First-principles data

According to HSE06 hybrid DFT, HgMg4S5 (R3m, #160) has a net spin moment of 0.0 μB per atom. At the r2SCAN, with independent particles level, Fe4TaHf (P-3m1, #164) shows an optical constant k of the film at 365 nm of 2.89 and a refractive index n of the film at 365 nm of 2.52. At the DFT (PBEsol) level, the (001) facet of tetragonal WB shows a WF of 4.7 eV. According to r2SCAN meta-GGA, LaGeBO5 (P31) has a computed band gap of 4.9 eV. According to HSE06+D3, K4ZnAs2 (R-3m) has a computed band gap of 1.5 eV. According to r2SCAN meta-GGA, the (100) surface of Mg3Au2Zn (Cmmm) has a surface energy σ of 0.9 J/m^2. According to r2SCAN meta-GGA, ZnLa2O2 (I4/mmm, #139) has a mass density of 5.69 g/cm^3, a signed distance to the hull of all other phases (positive above) of 92 meV atom⁻¹, an E_coh of 5.49 eV per atom and an electronic DOS g(EF) of 0.50 per eV per atom. According to r2SCAN+rVV10, CsErCdTe3 (Cmcm) has a κL along the highest-κ direction at 300 K (r2SCAN, BTE) of 1.63 W m⁻¹ K⁻¹. At the r2SCAN meta-GGA level, Pd3MnGe2 (Pnma, #62) (remark: the magnetic order is undecided) shows a net spin moment of 0.7 μB per atom. According to r2SCAN meta-GGA, Hf5Si4 (P4_12_12, #92) has a shear modulus of 95 GPa and a Young's modulus of 236 GPa. According to r2SCAN meta-GGA, Ni2In-type NiMnGe has a maximum local magnetic moment of 3.76 μ_B, a μ_0M_s of 0.00 T, an absolute spin polarisation at the Fermi level of 0.00 % and an energy by which FM order is favored over the best competing order of -17 meV per magnetic atom. At the r2SCAN meta-GGA level, the (100) surface of Ni2InO4 (Fd-3m) shows a WF of 5.3 eV. According to Boltzmann equation in r2SCAN, AlSmO3 (Pnma, #62) has a Wigner coherence term as a fraction of the total lattice thermal conductivity at 300 K (r2SCAN, Boltzmann transport) of 7.89 %, a r2SCAN Boltzmann-transport lattice thermal conductivity anisotropy (highest/lowest direction) at 300 K of 1.29, a minimum principal component of κph(300 K) from the BTE at the r²SCAN level of 7.61 W m⁻¹ K⁻¹, an average phonon linewidth-to-frequency ratio at 300 K from the Boltzmann transport equation with r2SCAN of 1.91 % and a κl,avg at T = 300 K (r²SCAN) of 8.64 W m⁻¹ K⁻¹. According to HSE06 hybrid DFT, RbGdS4 (P4/nbm) has a birefringence Δn (λ = 193 nm, HSE06 bands) of 0.193 and an index of refraction at λ = 193 nm (HSE06) of 2.27. According to r2SCAN meta-GGA, Tl2Se3 (Cc, #9) has a shear modulus of 7 GPa and a Young's modulus of 19 GPa. According to r2SCAN's bands fitted to HSE06's (with spin-orbit coupling), chalcopyrite MgSiAs2 has an Eg used (HSE06+SOC) of 1.77 eV.